First-principles data

| formula | symmetry | theory | result |
|---|---|---|---|
| Ca2C2I | P-1, no. 2 | r2SCAN | field gradient Vzz (I) 8.25 ×10²¹ V/m²; field gradient's asymmetry (I) 0.72; quadrupole coupling size (I) 137 MHz; highest NQR line (I) 38.0 MHz |
| CeVOSe2 | C2/m | r2SCAN | field gradient Vzz (O) 1.62 ×10²¹ V/m²; field gradient's asymmetry (O) 0.47; quadrupole coupling size (O) 1.00 MHz; highest NQR line (O) 0.289 MHz |
| Zn3AsICl2 | Pm, no. 6 | r2SCAN+rVV10 | field gradient Vzz (As) -3.99 ×10²¹ V/m²; field gradient's asymmetry (As) 0.74; quadrupole coupling size (As) 30.0 MHz; highest NQR line (As) 16.3 MHz; field gradient Vzz (I) -22.2 ×10²¹ V/m²; field gradient's asymmetry (I) 0.13 |
| Ta5Si3N | P63/mcm | r2SCAN | field gradient Vzz (Si) 4.59 ×10²¹ V/m²; field gradient's asymmetry (Si) 0.53; field gradient Vzz (N) -0.86 ×10²¹ V/m²; field gradient's asymmetry (N) 0.00; quadrupole coupling size (N) 0.425 MHz; highest NQR line (N) 0.319 MHz |
| DyFe4Si2 | Pnnm, no. 58 | r2SCAN | field gradient Vzz (Si) 0.90 ×10²¹ V/m²; field gradient's asymmetry (Si) 0.64 |
| MnFe2InC | C2/m, no. 12 | r2SCAN | field gradient Vzz (Mn) -9.80 ×10²¹ V/m²; field gradient's asymmetry (Mn) 0.26; quadrupole coupling size (Mn) 78.2 MHz; highest NQR line (Mn) 23.2 MHz; field gradient Vzz (Fe) -8.50 ×10²¹ V/m²; field gradient's asymmetry (Fe) 0.39 |
| Ni2Pt5Si | Pbam | r2SCAN | field gradient Vzz (Ni) -4.88 ×10²¹ V/m²; field gradient's asymmetry (Ni) 0.04; quadrupole coupling size (Ni) 19.1 MHz; highest NQR line (Ni) 9.56 MHz; field gradient Vzz (Si) 3.15 ×10²¹ V/m²; field gradient's asymmetry (Si) 0.38 |
| Tl4Br3F2 | C2/m | r2SCAN+rVV10 | field gradient Vzz (F) 2.52 ×10²¹ V/m²; field gradient's asymmetry (F) 0.14 |